Computed values

[LDA] Y3Pt2Ag3 (P-62m, #189): volume = 20.5 Å³ per atom
[WC] Mg2Sc6O (Fm-3m, #225), under 1.5 GPa: density of states within about 0.2 eV of the Fermi level = 1.083 states/eV per atom
[MACE-MPA-0 (machine-learned potential)] LiBaOH (P4/nmm, #129): bulk modulus = 52 GPa
[HSE06+D3(BJ)] PtPdSe3S (P1) (remark: doubtful: the cells may differ in a second way, such as a distortion that only some of them made, so their differences needn't come from the stated change): theoretical band gap = 0.40 eV
[HSE12] ordered HgSe0.75S0.25 (Cc, #9): median energy of the optical transitions = 5.273 eV
[SOGGA11] ordered Hg0.4Cd0.6Se0.8Te0.2 (Imm2, #44), +2% isotropic strain within the (100) plane: volume = 34.2 Å³ per atom
[r2SCAN] ordered Hf1.5Ti0.5Cu3 (Amm2, #38): density of states within about 0.2 eV of the Fermi level = 0.521 states/eV per atom, spin polarisation near the Fermi level = -11.83 %, largest spin moment on one atom = 0.710 μB
[r2SCAN+D3(BJ)] PdNb2S6 (C2/m), -2% uniaxial strain along [010]: lattice constant a = 11.86 Å, lattice constant b = 3.210 Å, lattice constant c = 9.976 Å, density = 4.697 g/cm³, mean distance to the nearest neighbour = 2.397 Å, shortest distance from Pd to its first shell of neighbours = 2.332 Å
[PBEsol] Co4Ni (Immm), +1.6% biaxial strain in the (100) plane: theoretical band gap = 0.00 eV
[PBEsol] Pb3SnHgTe5 (R3m, #160): energy of formation = -0.28 eV per atom
[HSE06] LaAlSiO (P63mc): lattice constant a = 4.115 Å, lattice constant c = 10.71 Å, density = 4.438 g/cm³, mean distance to the nearest neighbour = 2.150 Å, shortest distance from Al to its first shell of neighbours = 1.820 Å, longest distance from Al to its first shell of neighbours = 1.820 Å
[r2SCAN] Pt2NiZn (I4/mmm), spins ferromagnetic: density of states within about 0.4 eV of the Fermi level = 0.637 states/eV per atom, spin polarisation near the Fermi level = -58.11 %, largest spin moment on one atom = 1.034 μB
[r2SCAN] Zr2Pd2Sn (P4/mbm, #127): energy of formation = -0.74 eV per atom
[RPA@r2SCAN] LaFBr2 (R3m): energy of formation = -3.03 eV per atom
[r2SCAN] Hf4Ru3Co (Pmmm), -1% biaxial strain in the (001) plane: net moment = 0.16 μB per atom
[HSE06] monoclinic Cu2SiS3, -1.5% isotropic strain within the (001) plane: mean electron mass = 0.30 electron masses